First-principles data

Formula & Symmetry & Case & Theory & Remark & Result \\
\hline
GeNiTi & Pnma & +1.5% biaxial strain parallel to (001) & PBEsol & - & lowest Γ-point phonon frequency excluding acoustic modes (imaginary reported as negative) 106.8 1/cm \\
L12 MnNi$_3$ & Pm$\bar{3}$m & - & PBEsol & - & lowest Γ-point phonon frequency excluding acoustic modes (imaginary reported as negative) 221.2 1/cm \\
KCaBiI6 & P312 & +1.6% biaxial strain in the (0001) plane, other dimensions held & PBEsol & - & lowest Γ-point phonon frequency excluding acoustic modes (imaginary reported as negative) 15.94 1/cm; relative permittivity ε$_r$ (electronic contribution, averaged over directions) 4.139; mean long-wavelength refractive index 2.034; birefringence (n$_e$ − n$_o$) -0.140 \\
CdCl$_2$F$_2$Rb$_2$ & I4/mmm & at a pressure of 6 GPa & PET-MAD-S 1.6+D3(BJ) (machine-learned potential) & - & lowest Γ-point phonon frequency excluding acoustic modes (imaginary reported as negative) 63.61 1/cm \\
3R-niobium disulphide & - & -0.5% biaxial strain parallel to (0001) & GFN1-xTB (tight binding) & doubtful: it relaxed to a cell whose proportions differ from the given one's by over 8% & lowest Γ-point phonon frequency excluding acoustic modes (imaginary reported as negative) 155.7 1/cm \\
AuCs$_5$O$_2$Te & P4/mmm & - & LDA & - & lowest Γ-point phonon frequency excluding acoustic modes (imaginary reported as negative) 28.65 1/cm \\
Co2FeAl & Fm-3m & -1% biaxial strain in the (001) plane & EAM (force field) & - & lowest Γ-point phonon frequency excluding acoustic modes (imaginary reported as negative) 195.0 1/cm \\
In2MnMgF6 & Fm-3m & - & PBEsol & - & lowest Γ-point phonon frequency excluding acoustic modes (imaginary reported as negative) 24.67 1/cm \\